DFT results

1. polar o-phase (Pca21) HfO2 (001) film with 8 layers of metal ions and vacuum on both sides, polar along c, 1×2 lateral cell, O²⁻ excess on the positive face and equal deficit on the negative face, each 1 per 52 Å²: r²SCAN on r²SCAN+rVV10 geometries (remark: not checked against measurements; rough, as the bare film leaves this phase) energy change ΔE on adding charges to the faces of the bare film, per pair (negative if exothermic) 3.813 eV
2. slab model of the tetragonal Hf0.5Zr0.5O2 (100) surface (P42/nmc, free-standing, 8 cation layers), indexing cell 3.6 × 3.6 × 5.2 Å, alternate-plane Hf/Zr order, substitution per face: 3 NH for O per 37 Å²: one-shot HSE06 on r²SCAN+rVV10 orbitals and geometries (remark: not checked against measurements; it may have no barrier to the lower form; rough, as the bare film leaves this phase; only metastable) E_sub per O replaced by NH (referenced to the clean slab, NH3 consumed, H2O formed, negative if favored) 1.108 eV
3. polar o-phase (Pca21) ZrO2 (001) film with 6 layers of metal ions and vacuum on both sides, 2 HCl added per 27 Å² cell on each of the two surfaces, polar c axis, (+) and (−) faces those of the as-cut slab: LDA on r²SCAN+rVV10 geometries (remark: not checked against measurements; the film left that phase as it relaxed, and what it became depends on the search; rough, as the bare film leaves this phase) mean HCl uptake energy per molecule, relative to the adsorbate-free film (negative if downhill) -2.015 eV